Computed values

Formula; Symmetry; System; Method; Remark; Result; observed
4H-ZnS; P63mc; S on Zn's site, site 2b at 1/3 2/3 0.25, in the growth that favours it most; r2SCAN with HSE06 band edges; -; "formation energy with Fermi level at valence band top (charge +2) 1.56 eV; formation energy with Fermi level at valence band top (charge +1) 1.72 eV; formation energy with Fermi level at valence band top (charge 0) 2.39 eV; formation energy with Fermi level at valence band top (charge -1) 4.35 eV; formation energy with Fermi level at valence band top (charge -2) 6.69 eV"; -
orthorhombic monostrontium ruthenate; -; V_O migration, path: the easiest; r2SCAN on a learned potential's paths; -; migration barrier 1.73 eV; -
Co3GaAl2; P4/mmm; (001) facet, terminated by a half-occupied layer of Ga, with Co beneath; r2SCAN meta-GGA; -; work function 4.52 eV; -
Cd4ZnS5; R3m; self-trapped hole; r2SCAN meta-GGA; no self-trapped carrier was found; trapping energy 0.00 eV; -
trirutile zinc antimonate; -; Zn-on-Sb antisite (ZnSb); r2SCAN with HSE06 band edges; further charges may be stable; "unpaired electrons (charge +1) 4; unpaired electrons (charge 0) 3; unpaired electrons (charge -1) 2; unpaired electrons (charge -2) 1; unpaired electrons (charge -3) 0.00"; -
β-indium(II) selenide; -; I substituting for Se (ISe), in the growth that favours it most; r2SCAN+rVV10 with HSE06 band edges; -; formation energy with Fermi level in mid gap 0.68 eV; -
La2MgZnTe5; Cmc21; N substituting for Te (NTe), site 4a at 0 0.29 0.02, in the growth that favours it most; r2SCAN+rVV10 with HSE06 band edges; further charges may be stable; "formation energy with Fermi level at valence band top (charge +1) 2.45 eV; formation energy with Fermi level at valence band top (charge -1) 2.59 eV"; -
Na2Li2B2O5; Cmcm; (110) facet, terminated by a half-occupied layer of Na, with Na beneath, from the bulk band edges; HSE06 hybrid DFT; -; electron affinity -0.82 eV; -
La4C2Br5; Immm; (001) facet, LaBr2-terminated, with C beneath; r2SCAN+rVV10; -; work function 2.45 eV; -
21R-carborundum; R3m; (11-20) facet, SiC-terminated, with SiC beneath, from the bulk band edges; r2SCAN meta-GGA; -; electron affinity 3.92 eV; SiC (6H, P63mc): electron affinity = 3.3 eV
Ag2BeSiS4; I-4; P substituting for Si (PSi), in the growth that favours it most; r2SCAN with HSE06 band edges; further charges may be stable; "formation energy with Fermi level at valence band top (charge +1) -0.47 eV; formation energy with Fermi level at valence band top (charge 0) 1.77 eV; formation energy with Fermi level at valence band top (charge -1) 3.85 eV; formation energy with Fermi level at valence band top (charge -2) 7.00 eV; formation energy with Fermi level at valence band top (charge -3) 10.27 eV"; -
rutile stannic oxide; P42/mnm; Al substituting for Sn next to the O vacancy (AlSn–VO); HSE06 hybrid DFT; -; "transition level above valence band (+2/+1) 0.07 eV; transition level below conduction band (+2/+1) 2.77 eV"; -
lead diselenide (PbSe2); I4/mcm; neutral Se vacancy (VSe), Se-rich; r2SCAN+rVV10; -; formation energy 0.64 eV; -
Sr3Ga2P4; C2/c; (101) facet, Ga-terminated, with P beneath, from the bulk band edges; r2SCAN meta-GGA; -; ionization potential 3.67 eV; -
antimony(III) sulfide (Sb2S3); C2/m; (20-1) facet, SbS-terminated, with SbS and S beneath; r2SCAN+rVV10; -; tensile surface stress averaged over directions 0.0 N/m; -
YbRh2Si2; I4/mmm; (101) surface, ending in half a plane of Yb over Rh; r2SCAN meta-GGA; -; work function 3.11 eV; -
zinc diazide (Zn(N3)2); P21/c; neutral N vacancy (VN), site 4e at 0.2 0.74 0.64, N-rich; r2SCAN+rVV10; -; "unrelaxed formation energy 0.43 eV; change of net moment 1 μB"; -
Y4AsSe3; Pm-3m; neutral As vacancy (VAs), As-rich; r2SCAN meta-GGA; -; unrelaxed formation energy 4.19 eV; -
α-barium dichromate; -; (010) facet, terminated by 2 O, with 4 O, 2 O and 2 Cr beneath, from the bulk band edges; HSE06 hybrid DFT; -; electron affinity 5.56 eV; -
TaSe3; P21/m; -; r2SCAN+rVV10; -; "nearest neighbours (Se–Se) 2.57 Å; nearest neighbours (Ta–Se) 2.61 Å"; -
CuAu-ordered GaAs0.5P0.5; P-4m2; C substituting for As (CAs); HSE06 hybrid DFT; -; "transition level above valence band (0/-1) 0.03 eV; transition level below conduction band (0/-1) 1.86 eV"; -
marcasite-type ruthenium diantimonide; -; Sb vacancy (VSb), in the growth that favours it most; r2SCAN with HSE06 band edges; further charges may be stable; formation energy with Fermi level at valence band top (charge -1) 3.36 eV; -
Ti4N3; Cmmm; (110) facet, terminated by a half-occupied layer of N, with 2 Ti beneath; r2SCAN meta-GGA; -; surface energy 2.77 J/m2; -
beta-RbSmMo2O8; -; Sm vacancy (VSm), in the growth that favours it most; r2SCAN with HSE06 band edges; further charges may be stable; formation energy with Fermi level in mid gap 4.64 eV; -
Sc7P3; P63mc; (10-10) facet, Sc-terminated, with 2 Sc beneath; r2SCAN meta-GGA; -; work function 3.04 eV; -
ferroselite (iron diselenide); -; (100) facet, Se-terminated, with Fe beneath; r2SCAN meta-GGA; -; surface energy 1.39 J/m2; -
Y5Al3C4; P4/mbm; diffusion of interstitial Al, path: the easiest; r2SCAN on a learned potential's paths; -; migration barrier 0.90 eV; -
alpha-VO(TeO3); -; (001) facet, O-terminated, with OTe beneath, from the bulk band edges; HSE06 hybrid DFT; -; ionization potential 6.51 eV; -
CaNiH3BP2O10; C2/c; (11-1) facet, terminated by O (out of HO), with O beneath, from the bulk band edges; r2SCAN+U; -; electron affinity 2.25 eV; -
CuAu-I ordered InGaAs2; P-4m2; Ga on In's site, in the growth that favours it most; r2SCAN+rVV10 with HSE06 band edges; -; formation energy with Fermi level in mid gap -0.01 eV; -
ordered Ge0.5Si0.5O2; P3121; interstitial H atom (H_i), in the growth that favours it most; r2SCAN with HSE06 band edges; -; formation energy with Fermi level in mid gap 1.02 eV; -
HgCd7Te8; F-43m; -; r2SCAN+rVV10 with HSE06 band edges; -; "p type limit above valence band -0.11 eV; n type limit below conduction band -0.09 eV"; -